Compound; Symmetry; System; Theory; Remark; Result
MgHfZnGa; Pmmm; +2.25% biaxial strain in the (010) plane; HSE06; without LO-TO splitting; ω_max(Γ) 285 cm-1
In2Ga2PAs3; P3m1; at 4 GPa; PBEsol; without LO-TO splitting; ω_max(Γ) 340 cm-1
triclinic Bi3SbO8; P-1, No. 2; -; MACE-MPA-0 (machine-learned potential); -; "modulus of rigidity (Hill average) 47.30 GPa; VRH Young's modulus 121.3 GPa; highest phonon frequency at q = 0 for the cell used in the calculation 668.8 cm-1; mixing energy relative to BiO2 and SbO2 in the C2/c structure -101.4 meV atom⁻¹; ν_H 0.282; aggregate compressional wave velocity V_P 4.395 km/s"
tetragonal MoPtAl2; P4/mmm, No. 123; -; HISS; -; calculated band gap 0.0 eV
orthorhombic Hf2Ta2C3N; Pmmm, No. 47; -; BEEF-vdW; -; density of states N(E) averaged over approximately E_F ± 0.2 eV 0.224 states/eV per atom
tetragonal Ta2CoRu5; I4/mmm, No. 139; -; HSE06; -; K_0 306 GPa
monoclinic strontium peroxide; C2/c, No. 15; at 2.5 GPa; vdW-DF; -; calculated band gap 2.7 eV
monoclinic InAlBSb3; Cm, No. 8; -; HSE06; -; calculated band gap 0.4 eV
MoSnS2Se2; P-6m2; -; LDA; -; density of states N(E) averaged over approximately E_F ± 0.2 eV 0.343 states/eV per atom
ScTi2Zn6; P6/mmm; -; HSE06; -; density of states N(E) averaged over approximately E_F ± 0.2 eV 0.503 states/eV per atom
CaYPd4Ga2; P-6m2; -; SCAN; doubtful: it includes the strain energy of another functional's geometry; ΔH_f -0.9 eV atom⁻¹
hexagonal ZrPtGe; P63mc, No. 186; -; PBEsol; -; K_0 157 GPa
orthorhombic Hf2Mo; Cmcm, No. 63; -; v2-sregTM; -; density of states N(E) averaged over approximately E_F ± 0.2 eV 1.102 states/eV per atom
cubic CoMo; Pm-3m, No. 221; -; PBEsol+DMFT; not the ground state; calculated band gap 0.0 eV
hexagonal Sc3PdGa5; P-62m, No. 189; -; PBEsol; without LO-TO splitting; ω_max(Γ) 249 cm-1
Ca6HfSe7S; I4mm; -; PBEsol; -; "aggregate compressional wave velocity V_P 4.523 km/s; speed of sound (shear waves, polycrystal) 2.682 km/s; θ_D from the mean sound velocity 298.8 K"
Pb3GeS4; R-3m; -; PBEsol; doubtful: the gap is so narrow that the bands may be crossed or inverted; calculated direct band gap 0.025 eV
L12 Pt3In; Pm-3m, No. 221; -; rev-vdW-DF2; -; "density of states N(E) averaged over approximately E_F ± 0.2 eV 0.785 states/eV per atom; mean Fermi speed 3.871 10⁵ m/s"
monoclinic TaNbW2; P2/m, No. 10; -; SG4; -; calculated band gap 0.0 eV
monoclinic ZrTe2S6; C2/m, No. 12; -2% biaxial strain in the (001) plane; rVV10; -; "E_strain 4.672 meV atom⁻¹; average in-plane stress (tensile positive) -1.565 GPa"
rhombohedral RbVF6; R-3m, No. 166; -; LDA; -; ΔH_f -3.1 eV atom⁻¹
monoclinic Ga3SnCN3; Pm, No. 6; -; HSE06; -; effective mass of electrons 0.17 m_e
orthorhombic Sr2Au; Pnnm, No. 58; +1.2% biaxial strain in the (010) plane; r2SCAN; without LO-TO splitting; ω_max(Γ) 128 cm-1
orthorhombic AgTaS3; Cmcm, No. 63; -; BLYP; -; density of states N(E) averaged over approximately E_F ± 0.2 eV 0.030 states/eV per atom